Calculated properties

[vdW-DF-cx] Hf3ZnO (Cmcm), Ni substituting for Zn, 1 in 6: D(E) averaged from about 0.4 eV below to about 0.4 eV above E_F = 0.655 states/eV per atom
[r2SCAN] LiReO3 (R3c), neutral Li on the Re site (LiRe), 40 atoms/cell: mean outward NN displacement Δr around the defect = 0.162 angstrom, largest displacement of a host atom = 1.192 angstrom
[r2SCAN] FeRuGa (Pm): average volume per atom = 13.4 Å3/atom
[r2SCAN+D3(BJ)] HfTeSe4 (C2/m): directionally averaged hole effective mass (harmonic mean) = 0.185 mₑ